rev-vdW-DF2 predicts that the band of the O-H stretch of OH bonded to Si and Zr (one mode per cell) at the reacting site after the step Zr-O-H* + Hf(NMe2)4 → Zr-O-Hf(NMe2)3* + HNMe2 (earlier: ZrCl4 binds at O-H and loses Cl as HCl, then H2O replaces the grafted group's Cl with OH, releasing HCl (three times)) on α-cristobalite SiO<sub>2</sub>(101) with a single-silanol density of 4.9 nm⁻² (1.6 nm² cell) (remark: the product may have lower forms) has an average bond length for the stretching mode of 0.984 Å.